Computed values

With r²SCAN+rVV10, we obtain for RbFeSeS (Immm) a net magnetization of 0.0 μ_B/atom.
Calculations on InAlSiO4 (R3c) with DFT (r2SCAN) yield a net magnetization of 0.0 μ_B/atom.
With r²SCAN+rVV10, we obtain for Zn2Sn4As5 (P-3m1) a net magnetization of 0.0 μ_B/atom.
With r²SCAN+rVV10, we obtain for Hf₅Ge₃C (#193) a net magnetization of 0.0 μ_B/atom.
Calculations on Ba₂CaP₂ (#72) with DFT (r2SCAN) yield a net magnetization of 0.0 μ_B/atom.
Calculations on HfPI (#59) with HSE06+D3 yield a net magnetization of 0.0 μ_B/atom.
With DFT (r2SCAN), we obtain for KBF₄ (#216) a net magnetization of 0.0 μ_B/atom.
Calculations on KGeAs (#186) with DFT (r2SCAN) yield a net magnetization of 0.0 μ_B/atom.